Computed values

| formula | space group | system | method | remark | result |
|---|---|---|---|---|---|
| strontium carbonate (SrCO3) | Imm2 | carbon-site silicon (Si_{C}), substitution level 1/8 | MS0 | doubtful: it includes the strain energy of another functional's geometry | substitution energy -1.61 eV |
| (010) intermetallic Y2ScAu surface | Imm2 | thickness t = 7.6 Å | DFT (r2SCAN) | - | work function 3.40 eV |
| lanthanum cobalt nickel oxide (La2CoNiO6) | R-3 | nickel-site tin (Sn_{Ni}), substitution level 1/4 | SOGGA | doubtful: the moment doesn't fit the electron count, so bands are partly filled on this k-mesh | net spin moment of the cell 7.703 μB; largest spin moment on one atom 1.256 μB |
| copper silver tin antimonide (Cu2AgSn3Sb3) | R3 | - | hybrid DFT (HSE06) | - | calculated band gap 0.00 eV |
| Ga2Al3BAs6 | Pm | Si substituting for Ga (site 2 of 2), 1 in 4 | mTASK | - | calculated widest gap near the Fermi level 1.330 eV; calculated gap between filled and empty levels 0.000 eV |
| wurtzite-stannite MgCu2SiSe4 | - | silicon-site rhenium (Re_{Si}), substitution level 1/4 | r2SCAN+D3(BJ) | - | net spin moment of the cell 1 μB; largest spin moment on one atom 0.554 μB |
| tantalum vanadium oxide (Ta2VO6) | C2/m | oxygen-site fluorine (F_{O}) (next to 1 Ta), substitution level 1/24 | hybrid DFT (HSE06) | - | lattice constant a 9.971 Å; lattice constant b 3.748 Å; lattice constant c 6.835 Å; mean distance from the doped site to its nearest neighbour 2.060 Å; change in volume per atom 0.659 % |
| (100) intermetallic Au4In surface | I4/m | thickness t = 13.2 Å | TM | doubtful: it includes the strain energy of another functional's geometry | surface energy 1.39 J/m2 |
| Cs2NiCl5 | I4mm | - | HISS | - | largest spin moment on one atom 1.058 μB |
| YbRu2Si2 | - | (100) film, about 8 Å thick, with Co for the outermost Ru | DFT (PBEsol) | - | work function 4.27 eV |
| rubidium lanthanum sulfide (RbLaS2) | R-3m | neutral lanthanum vacancy (V_{La}), periodic cell with 28 atoms | TPSS | - | net spin moment of the cell 3 μB; largest spin moment on one atom 0.253 μB |
| In3Ga2P2Sb3 | R3m | - | DFT (r2SCAN) | - | volume 28.9 Å³/atom |
| ZrCu2Zn | Fm-3m | neutral Zr vacancy, 32-atom cell, from the pure elements | DFT (PBEsol) | - | defect formation energy 1.91 eV |
| Hf4InSn | P4/mcc | Nb substituting for Hf, 1 in 16 | DFT (r2SCAN) | - | substitution energy 0.36 eV |
| (110) intermetallic TaW5 surface | C2/m | thickness t = 12.0 Å | r2SCAN+SOC | - | work function 4.11 eV |
| phosphorus(V) sulfide (P2S5) | C2/c | - | HSE06+D3 | - | lattice constant a 12.49 Å; lattice constant b 6.540 Å; lattice constant c 9.716 Å |
| (10-10) intermetallic Nb2Ru surface | P-3m1 | thickness t = 3.9 Å | r2SCAN+SOC | - | density of states within about 0.2 eV of the Fermi level 1.206 states/eV per atom |
| tantalum niobium molybdenum telluride (Ta2NbMoTe8) | Imm2 | tellurium-site phosphorus (P_{Te}) (site 4 of 4), P doping level: 3.12% | r2SCAN+rVV10 | - | lattice constant a 3.654 Å; lattice constant b 27.35 Å; lattice constant c 6.339 Å; mean distance from the doped site to its 3 nearest neighbours 2.417 Å; change in volume per atom -0.486 % |
| intermetallic Ir2NiRu5Cu4 | Cm | - | hybrid DFT (HSE06) | - | volume 12.9 Å³/atom |
| (10-10) intermetallic Cs5CuBi2 surface | R-3m | thickness t = 9.3 Å | PET-MAD-S 1.6 (machine-learned potential) | - | surface energy 0.28 J/m2 |
| TiMnSb | P4/nmm | (100) surface, 6.1 Å film | DFT (r2SCAN) | doubtful: it includes the strain energy of another functional's geometry | surface energy 1.23 J/m2 |
| intermetallic PdAuAgIn | I-4m2 | - | PET-MAD-S 1.6 (machine-learned potential) | - | energy of formation -0.28 eV/atom |
| (100) Sr5N2Se2 surface | C2/m | thickness t = 11.5 Å | r2SCAN+D4 | - | surface energy 0.46 J/m2 |
| La3Sb | Pm-3m | Ge substituting for Sb, 1 in 8 | DFT (PBEsol) | - | substitution energy 0.98 eV |